Simulation summary

DFT-PBE predicts that K₃(CO₃)F (R-3c) has a magnetization M of 0.0 μB/atom.

DFT-HSE06 gives Na₃ScO₂(N₃)₂ (R-3m) a magnetization M of 0.0 μB/atom.

DFT-r2SCAN gives Co₂S₃ (R-3c) a magnetization M of 0.0 μB/atom.

r2SCAN+rVV10 gives Cs2GaSnBr6 (R3m) a magnetization M of 0.0 μB/atom.

DFT-r2SCAN predicts that Li₄MnO₃ (R-3m) has a magnetization M of 0.0 μB/atom.

DFT-r2SCAN predicts that Sr₁₂Pd₇ (P-6) has a magnetization M of 0.0 μB/atom.

r2SCAN+rVV10 gives (CNCl)₂(C₂Cl₄) (P-1) a magnetization M of 0.0 μB/atom.

DFT-r2SCAN gives Nd₄Cu₃MoO₁₂ (Pmn2₁) (remark: 4f moments left out) a magnetization M of 0.1 μB/atom.

DFT-PBE predicts that TiMo₈Pt (Pmma) has a magnetization M of 0.0 μB/atom.

DFT-PBE predicts that Cu₂Be₄S₃ (P-4m2) has a magnetization M of 0.0 μB/atom.

DFT-r2SCAN predicts that 2H-BaMnO₃ (P6₃/mmc) has a magnetization M of 0.0 μB/atom.

DFT-HSE06 gives Sr₂Ge₃O₈ (C2/m) a magnetization M of 0.0 μB/atom.